Computed values

polar Pca2₁ HfO2 containing Sr on 3.12% of cation sites together with compensating O-site vacancies on 1.56% of O sites, (001) film at -3% biaxial strain, one quasi-random Hf31SrO63 cell, single domain, axis 1 the long one and 3 along the polarization as counted from fluorite by r2SCAN+rVV10 (remark: not checked against measurements; functionals disagree widely) → piezoelectric coefficient e33 -0.62 C m⁻²
amorphous Ga-Zn-O with Ga:Zn = 1:2, Zn atom (bonded to 4 O; 3.55 Å from the defect) at an O vacancy (charge 0; the missing O was bonded to 1 Ga and 2 Zn; nearest metals Ga at 1.5 Å, Zn at 1.6 Å, Zn at 2.0 Å, Ga at 3.1 Å and Zn at 3.6 Å) by LAK on r2SCAN geometries (remark: such values missed their lab check; a learned potential made the glass) → ⁶⁷Zn quadrupole coupling C_Q (eQV_zz/h) -14.1 MHz
the reaction Pt(CH3)(CO)2* → Pt(CH3)(CO)* + CO* on Si-terminated PtSi(011) (axes b < a < c) by harmonic transition-state theory on rev-vdW-DF2 (remark: this method missed its lab check on barriers) → log10 kf(200 °C) in s⁻¹ 10.8, log10 kf(300 °C) in s⁻¹ 11.2, log10 kf(400 °C) in s⁻¹ 11.6
dissociative electron attachment to gas-phase V(O)H yielding O⁻ and VH by ωB97M-V//ωB97X-D3(BJ) (remark: not checked against measurements; unsure, as CCSD(T) disagrees) → 0 K thermochemical threshold energy 4.70 eV
Al3Ti [I4/mmm], free-standing 1.14 nm thick (112) film, D022 structure, 5 atomic layers by RPBE on rescaled r2SCAN geometries (remark: this method missed its lab check on elements' work functions) → work function 4.02 eV
SiHF adsorbate on Mo(321) by rev-vdW-DF2 → d(Si_ads–Mo_surf), shortest 2.53 Å, d(H_ads–Mo_surf), shortest 1.84 Å, d_F–Si of the adsorbed species 1.64 Å, d_Si–H of the adsorbed species 1.73 Å
amorphous Ga-Zn oxide (Ga:Zn = 1:5), Zn atom (bonded to 4 O; 3.47 Å from the defect) at interstitial H (charge +1; as a hydroxyl; nearest metals Ga at 2.3 Å, Zn at 2.6 Å, Ga at 2.7 Å, Zn at 2.9 Å and Zn at 3.1 Å) by HSE06 on r2SCAN geometries (remark: such values missed their lab check; a learned potential made the glass) → ⁶⁷Zn quadrupole coupling C_Q (eQV_zz/h) -25.4 MHz
4H-SiC [P63mc], interstitial F next to interstitial F, 4H polytype, charge -1, spin 1/2, about Cs symmetry, nucleus: Si with 4 C at 1.85 to 1.89 Å, 4.36 Å from the atom with the most spin, mean of 2 alike by DD-PBE0 on HSE06 geometries (remark: this charge is never the stable one; the isotropic part lacks core polarization) → Fermi-contact hyperfine coupling a for silicon-29 -17.9 MHz, axial component b of the ²⁹Si hyperfine tensor (A∥ = a + 2b) -2.21 MHz